Calculated properties

Task: estimate the r2SCAN+rVV10 result for Cd₂TeI₂ (space group P3m1, no. 156).
Answer: energy of formation -0.53 eV/atom

Q: What does r2SCAN+U give for CsNiInF₆ (space group F4̄3m, no. 216)?
A: The energy of formation is -2.66 eV/atom.

Task: estimate the DFT (PBE) result for Li₂SnF₆ (lithium hexafluorostannate) (space group P3̄1m, no. 162).
Answer: energy of formation -2.73 eV/atom

Task: estimate the r2SCAN meta-GGA result for Sr₂FeAlO₆ (space group P4/mmm, no. 123).
Answer: energy of formation -2.61 eV/atom